DFT results

Fe(110) on Al2O3(100) (β-gallia structure) was studied in r²SCAN+rVV10, where its equilibrium interfacial distance d0 equals 2.31 Å.